Computed values

- a free-standing (100) film of 8 cation layers cut from tetragonal (P42/nmc) Hf0.5Zr0.5O2, indexed on a 3.6 × 3.6 × 5.2 Å cell, Hf and Zr in alternate planes, with 1 HF taken up on each face per 37 Å² cell: r2SCAN+rVV10 (remark: not checked against measurements; it may have no barrier to the lower form; only metastable) longitudinal surface stress along the 5.18 Å edge of the surface cell (negative if compressive) -1.23 N/m, in-plane surface stress normal to the 5.18 Å lattice vector (positive = tensile) 2.28 N/m, absolute off-diagonal component of the surface stress tensor, with one axis along the 5.18 Å cell edge 0.67 N/m